First-principles data

fluorinated monoclinic HfO₂(-111) surface (18.3 F/nm²), surface Hf atom (bonded to 3 O and 4 F, and to F of the adsorbate; 2.2 Å below the adsorbate-free surface's top heavy atom) beside reacted F2 (split into 2 × F (on Hf)), coverage 0.76 per nm² | HSE06 ΔSCF on r2SCAN+rVV10 geometries (remark: its lab check passed, but had no case like this; the surface is metastable, as it has a lower form; its calibration, in a metal, may not carry over; other products may be lower; less sure for a transition metal in a compound) | Hf 4f7/2 core ionization energy (relative to the vacuum level of the surface with no adsorbate, calibrated using one experimental peak): 25.20 eV